Calculated properties

| crystal | symmetry | case | theory | remark | result |
|---|---|---|---|---|---|
| SnCuTa$_6$ | Pm$\bar{3}$ | - | PBEsol+SOC | doubtful: the average over energy may be far from the value at the Fermi level itself, and can even change the other way | average DOS within approximately ±0.2 eV of the Fermi level 1.356 states/eV per atom |
| Ru4PtAl5 | P4/mmm | - | r2SCAN+rVV10 | - | average DOS within approximately ±0.2 eV of the Fermi level 0.588 states/eV per atom |
| AuPd$_4$La | Cmmm | - | r2SCAN+SOC | - | average DOS within approximately ±0.2 eV of the Fermi level 0.483 states/eV per atom |
| CrB-type NbB | - | - | DFT-r2SCAN | - | average DOS within approximately ±0.2 eV of the Fermi level 0.234 states/eV per atom; avg. Fermi velocity v$_F$ 5.892 10⁵ m/s |
| GaCoOsHf | F$\bar{4}$3m | - | AM05 | - | average DOS within approximately ±0.2 eV of the Fermi level 0.262 states/eV per atom; avg. Fermi velocity v$_F$ 2.452 10⁵ m/s |
| La$_2$Mg$_3$Ca | P4/mmm | - | DFT-HSE06 | - | average DOS within approximately ±0.2 eV of the Fermi level 0.691 states/eV per atom |
| Mo$_4$GeC$_2$Sb | P$\bar{6}$m2 | at the lattice parameters of Nb$_4$GeC$_2$Sb | DFT-PBEsol | - | average DOS within approximately ±0.2 eV of the Fermi level 0.622 states/eV per atom |
| GaCo$_3$ | Fm$\bar{3}$m | - | AM05+SOC | doubtful: the run may have ended in a false, metastable or unconverged electronic or spin state | average DOS within approximately ±0.2 eV of the Fermi level 2.782 states/eV per atom; max. atomic spin moment m$_s$ 0.791 μB; maximum on-site orbital magnetic moment (absolute value) 0.078 μB |
| NbVZrN$_3$ | P3m1 | at the lattice parameters of ZrTiNbN$_3$ | HSE12s | doubtful: the cell isn't fully relaxed | average DOS within approximately ±0.2 eV of the Fermi level 0.365 states/eV per atom |
| Mg3Rh3In | R-3m | - | DFT (LDA) | - | average DOS within approximately ±0.2 eV of the Fermi level 0.276 states/eV per atom |
| Zn$_4$La | I4/mmm | - | HSE12 | - | average DOS within approximately ±0.2 eV of the Fermi level 0.236 states/eV per atom |
| TaZrC | P2$_1$/m | - | DFT-HSE06 | - | average DOS within approximately ±0.2 eV of the Fermi level 0.495 states/eV per atom |
| Ti$_2$WTa$_2$ | I4mm | - | mBEEF | - | average DOS within approximately ±0.2 eV of the Fermi level 1.718 states/eV per atom |
| AlMoV$_2$ | Ama2 | - | r2SCAN+SOC | - | average DOS within approximately ±0.2 eV of the Fermi level 1.168 states/eV per atom |
| Ti$_2$NbZrN$_4$ | Pmm2 | at the lattice parameters of ZrNbW$_2$N$_4$ | DFT-r2SCAN | - | average DOS within approximately ±0.2 eV of the Fermi level 0.506 states/eV per atom |
| Mg3Sc4Ir | P4/mmm | - | DFT-r2SCAN | doubtful: the average over energy may be far from the value at the Fermi level itself, and can even change the other way | average DOS within approximately ±0.2 eV of the Fermi level 0.720 states/eV per atom |
| Cu5Bi | C2/m | - | rev-vdW-DF2 | - | average DOS within approximately ±0.2 eV of the Fermi level 0.289 states/eV per atom |
| InScLuMg | F$\bar{4}$3m | - | AM05 | - | average DOS within approximately ±0.2 eV of the Fermi level 0.751 states/eV per atom; avg. Fermi velocity v$_F$ 3.030 10⁵ m/s |
| TaPbF$_6$ | R$\bar{3}$ | - | DFT-PBEsol | - | average DOS within approximately ±0.2 eV of the Fermi level 0.474 states/eV per atom |
| Al$_2$Ru$_3$Ta | Cmmm | - | DFT (LDA) | - | average DOS within approximately ±0.2 eV of the Fermi level 0.357 states/eV per atom |
| Ga$_5$PdSc | P4/mmm | - | MS2 | - | average DOS within approximately ±0.2 eV of the Fermi level 0.334 states/eV per atom |
| ScCaS$_2$ | R$\bar{3}$m | - | DFT-PBEsol | - | average DOS within approximately ±0.2 eV of the Fermi level 0.403 states/eV per atom; avg. Fermi velocity v$_F$ 5.345 10⁵ m/s; arithmetic mean of the Voigt and Reuss shear moduli 56.14 GPa; Young's modulus E in the Hill approximation 137.6 GPa; single-crystal elastic constant C11 153.1 GPa; single-crystal elastic constant C12 39.58 GPa |
| L12 Ir$_3$V | - | uniaxial strain ε = +3% along [001] | DFT-PBEsol | - | average DOS within approximately ±0.2 eV of the Fermi level 0.586 states/eV per atom; avg. Fermi velocity v$_F$ 4.609 10⁵ m/s; σ (uniaxial, tension positive) 12.63 GPa |
| La4P3Se | I4/mmm | on the lattice of Y4P3Se | vdW-DF | - | average DOS within approximately ±0.2 eV of the Fermi level 0.243 states/eV per atom |